Calculated properties

r²SCAN predicts that an In atom (bonded to 6 O; 2.89 Å from the defect) at interstitial H (charge +1; as a hydroxyl; nearest metals In at 2.5 Å, In at 2.6 Å, In at 2.8 Å, In at 2.9 Å and In at 2.9 Å) in amorphous indium gallium oxide with an atomic In:Ga ratio of 3:1 (remark: not checked against measurements; a learned potential made the glass; without the cell's charged background, about 0.2 eV higher per unit of positive charge; with the core hole its sign may differ) has an initial-state ΔBE(In 1s) vs. the In mean in the defect-free film of -0.07 eV and an initial-state indium 1s core-electron binding energy minus that of the same atom without the defect of 0.06 eV. rev-vdW-DF2//r²SCAN+rVV10 predicts that the etch step (*O)SiF3 + HF(g) + HF(g) → *OH + HF(g) + SiF4(g) (HF breaking the last Si-O back bond, with a second HF as the proton's relay; once the site has reacted with 2 HF) on amorphous SiO2 slab with an areal density of 4.1 OH per nm² (Si site with initial d(Si–F) = 1.57, 1.57, 1.57 Å and d(Si–O) = 1.59 Å, 1.45 nm² supercell) (remark: not checked against measurements; one patch of a glass that a learned potential made; one site of one small amorphous model; the surface is metastable, as it has a lower form) has a total adsorption energy of both molecules before reaction, negative if bound of -1.30 eV, a reaction energy from the separated reactants to the separated products of -0.11 eV, a minimum ΔE_rxn over the sites sampled (separated reactants → separated products) of -0.11 eV, an energy of the adsorbed product state with respect to the separated reactants of -0.58 eV and a ΔE_des for both gaseous products of 0.47 eV. GGA-PBEsol gives the fcc Cu(111) / 4 atomic planes of W2N (fcc metal with ordered N in half of its octahedral holes)(001) / fcc Cu(111) junction (bottom/middle/top, surface cell ratio 10:3:10, ε_max = 1.4%, in-plane rotation of close-packed rows between adjacent crystals 14° (lower interface), 14° (upper interface), twin-related leads) (remark: the same calculation in r2SCAN missed its lab check; an idealized interface) an adhesion energy between the W2N and the upper Cu of 2.92 J m⁻². GGA-PBEsol predicts that randomly distributed substitutional Al on Zr sites in zirconium(III) nitride (ZrN) (Fm-3m, #225) (2.9 defects per 100 lattice sites, i.e. 6% of the Zr sublattice) has a root mean square deviation (RMSD) of atomic positions from the lattice sites of 0.06 Å and a largest principal strain against the perfect crystal at equal volume (in any cell, uncertain by up to 2 points) of 0.2 %. r²SCAN+rVV10 gives polar Pca2₁ HfO2 containing Mg on 3.12% of cation sites together with compensating O-site vacancies on 1.56% of O sites (coherent with the (111) plane of the polar phase at -1% biaxial strain, in its own most stable orientation, one SQS supercell (Hf31MgO63)) an effective coordination number around Mg of 5.6, an average bond length of Mg of 2.094 Å, an effective coordination number around Hf of 6.7, an average bond length of Hf of 2.122 Å, an effective coordination number around O of 3.4 and an average bond length of O of 2.120 Å. RPBE//rev-vdW-DF2 gives CH2NH2 on Al-terminated θ-CuAl2(001) (remark: the same calculation in rev-vdW-DF2 missed its lab check) an E_form (ref. CH4(g), NH3(g), H2(g)) of 0.92 eV. LAK gives an O vacancy in an W(110)/amorphous SiO2/W(110) stack with 1.8 more O per nm² (at interface 2, 1.7 Å away from the last atomic plane of the electrode, bonded to 1×Si and 2×W, 8.8×10¹³ cm⁻²) (remark: one site in one model; includes a wider rearrangement of the stack; only its sign was checked against measurements) a ΔSBH for electrons (positive = increase in effective work function) of 0.09 eV. harmonic transition-state theory on r²SCAN+rVV10//rev-vdW-DF2 gives the elementary step CH3CH2I* → CH2CH2I* + H* on CH2CHCH2-covered Mo(110) with 2.7 preadsorbed CH2CHCH2 per nm² (surface cell area 1.12 nm²) (remark: the same calculation in rev-vdW-DF2 missed its lab check on clean surfaces' barriers; the barrier may be too high, as the path starts above the reactants' lowest state; any barrier to entering the layer is left out; the saddle is mainly another motion than the bond's breaking; further bonds break past the saddle) a log10 γ (reaction probability per gas-phase collision with the surface, no blocking by the layer, 300 °C) of 0.0. r²SCAN + T-matrix and Boltzmann transport predicts that Zn on B's site in zinc-blende BN (charge +1, 2 unpaired electrons, no free-carrier scattering, 1e20 defects/cm³) (remark: this method missed its lab check on dopants that give free carriers; the defect's scattering is probably a little low; leaves out scattering by the defect's spin or reorientation; rough, as its spin state depends on the k-points; sensitive to a small gap between the defect's levels) has a κL reduction at 300 K of 63 % and an excess thermal resistivity at 300 K of 2.1 m K/kW. r²SCAN+rVV10 gives MgCp2 adsorbed on bare Rh(111) (intact molecule, surface coverage 1.01 nm^-2) (remark: partly dissociated, with a bond stretched by over 18%; at best metastable, as a reacted form is lower in r2SCAN+rVV10) an adsorption-induced deformation energy of the surface of 0.37 eV, a ΔE_def of the adsorbate of 3.16 eV, an interaction energy between the deformed adsorbate and the deformed surface of -6.15 eV and a nonlocal vdW term of the adsorption energy of -1.03 eV. r²SCAN+rVV10 predicts that I substituting for S (I_{S}) in 2H-tungsten(IV) sulfide has a Q_Bader(I), q = +1 of -0.08 e and a Q_Bader(I), q = 0 of -0.15 e. HSE06 predicts that SrNi2P2 (I4/mmm, #139) (r2SCAN-relaxed structure) has a G/A (ballistic) across (001) of 0.381 ×10¹⁵ S/m², a G/A (ballistic) across (100) of 0.800 ×10¹⁵ S/m², a G/A (ballistic) across (110) of 0.772 ×10¹⁵ S/m², a G/A (ballistic) across (101) of 0.772 ×10¹⁵ S/m² and a G/A (ballistic) across (111) of 0.758 ×10¹⁵ S/m². LAK on r²SCAN geometries predicts that an O atom (bonded to 1 In, 1 Ga and 1 Zn; 2.67 Å from the defect) at an O vacancy (charge +2; the missing O was bonded to 2 In and 2 Zn; nearest metals In at 2.2 Å, In at 2.4 Å, Zn at 2.7 Å, Zn at 2.9 Å and Zn at 3.1 Å) in amorphous InGaZnO4 (cooled at 270 K/ps) (remark: such values missed their lab check; a learned potential made the glass) has an electric quadrupole coupling constant C_Q of the O-17 nucleus of 5.56 MHz. r²SCAN ΔSCF predicts that an O atom (neighbours In at 2.05 Å (which has 5 O), In at 2.11 Å (6 O), In at 2.12 Å (6 O)) in amorphous indium zinc oxide with an atomic In:Zn ratio of 5:1 (quenched sample no. 1, free of defects) (remark: not checked against measurements; a learned potential made the glass) has an O 1s binding energy relative to the average for oxygen in the defect-free film of -0.09 eV. r²SCAN gives Pb at the Σ5 symmetric tilt grain boundary on the (210) plane with [001] tilt axis in fcc Al (substitutional at an Al site 1.3 Å from the GB plane, one solute per 0.89 nm²) (remark: this method missed its lab check) a solute binding energy relative to a substitutional site in bulk Al, negative if bound of -0.70 eV. r²SCAN with HSE06 band edges gives Cd substituting for In (Cd_{In}) in InAl7N8 (Cm, #8) (ordered phase of the alloy) (remark: a further charge may be stable; this method missed its lab check) a highest stable charge q of 0.00 e and a lowest stable defect charge state of -1 e.